Calculated properties

With DD-RSH-CAM, we obtain for a Ni interstitial defect in MgAl2O4 spinel a distance between Ni and its nearest neighbor O in the -2 charge state of 1.94 angstrom.